First-principles data

| Compound | Symmetry | Case | Theory | Calculated smallest direct gap [eV] |
|---|---|---|---|---|
| ordered Mg₀.₅Hg₀.₅O | P3m1 | (112̄0) surface, 10.1-Å-thick slab | GGA-PBE | 0.771 |
| PbSnO2 | P4/nmm | sheet, 3 layers | GLLB-SC | 2.879 |